Calculated properties

At the r2SCAN+rVV10 level, initially bare β-Si3N4(10-10), after adsorbing 1.5 H per nm² (1.32 nm² cell) shows a Bader charge state (average net charge) of newly added H attached to 1 N of 0.45 e and a d_H-N (avg.), added H bound to 1 N of 1.019 Å. According to r2SCAN+rVV10, hydroxylated anatase TiO₂ (001) (4.7 terminal OH nm⁻²) loaded with 4.7 HF nm⁻² (cell area 1.28 nm²) (remark: a rebuilt layer, which a real surface needn't reach) has a Bader charge state (average net charge) of newly added F attached to 2 Ti of -0.74 e and a d_F-Ti (avg.), added F bound to 2 Ti of 1.993 Å. At the r2SCAN+rVV10 level, initially bare Ge(100), with buckled dimers (p(2×2)), after adsorbing 1.6 I per nm² (1.28 nm² cell) shows a Bader charge state (average net charge) of newly added I attached to 1 Ge of -0.35 e and a d_I-Ge (avg.), added I bound to 1 Ge of 2.548 Å. At the r2SCAN+rVV10 level, Ir(100) slab, initially bare, with S surface coverage of 6.8 atoms per square nanometre (cell area 1.18 nm²) shows a Bader charge state (average net charge) of newly added S attached to 4 Ir of -0.30 e and a d_S-Ir (avg.), added S bound to 4 Ir of 2.387 Å. At the r2SCAN+rVV10 level, initially bare Al(100), after adsorbing 9.4 S per nm² (1.27 nm² cell) (remark: a rebuilt layer, which a real surface needn't reach) shows a Bader charge state (average net charge) of newly added S attached to 3 Al of -1.59 e and a d_S-Al (avg.), added S bound to 3 Al of 2.312 Å.